First-principles data

* Sc4FeTe [C2/c, No. 15]: SevenNet-l3i5 (machine-learned potential) frequency of the lowest Γ-point optical mode (negative values denote imaginary frequencies) 65.96 cm-1
* SrIr2CuGa4 [R-3m]: DFT (PBEsol) frequency of the lowest Γ-point optical mode (negative values denote imaginary frequencies) 54.09 cm-1
* MnPd3Ga2 [P4/mmm]: PET-OMat-S (machine-learned potential) frequency of the lowest Γ-point optical mode (negative values denote imaginary frequencies) 56.82 cm-1
* AgCd2GaO4 [I-42m, No. 121]: SevenNet-l3i5 (machine-learned potential) frequency of the lowest Γ-point optical mode (negative values denote imaginary frequencies) 45.82 cm-1
* FeNi2 [Cmcm, No. 63]: MACE-MPA-0 (machine-learned potential) frequency of the lowest Γ-point optical mode (negative values denote imaginary frequencies) 150.2 cm-1
* Hf2Pd3In [P-3m1, No. 164]: DFT (PBEsol) frequency of the lowest Γ-point optical mode (negative values denote imaginary frequencies) 35.91 cm-1
* MgHfAs2 [R-3m]: DFT (PBEsol) frequency of the lowest Γ-point optical mode (negative values denote imaginary frequencies) 109.4 cm-1
* KBiSe2 [R3m, No. 160]: MACE-MPA-0 (machine-learned potential) frequency of the lowest Γ-point optical mode (negative values denote imaginary frequencies) 59.71 cm-1
* MnPt2Cu6 [C2/m, No. 12]: SevenNet-0 (machine-learned potential) (remark: not the ground state) frequency of the lowest Γ-point optical mode (negative values denote imaginary frequencies) 82.08 cm-1
* Hf5RuRh4 [P4/mmm, No. 123]: PET-MAD-S 1.6 (machine-learned potential) frequency of the lowest Γ-point optical mode (negative values denote imaginary frequencies) 33.75 cm-1
* Y2Ni2Sn [P4/mbm, No. 127]: SevenNet-l3i5 (machine-learned potential) frequency of the lowest Γ-point optical mode (negative values denote imaginary frequencies) 56.82 cm-1
* GdAgSi [P-62m, No. 189]: MACE-MPA-0 (machine-learned potential) frequency of the lowest Γ-point optical mode (negative values denote imaginary frequencies) 77.94 cm-1